| Crystal | Space group | Method | V/N [A^3/atom] |
|---|---|---|---|
| hexagonal CaPd₂Ga₃ | P6/mmm | r2SCAN | 17.8 |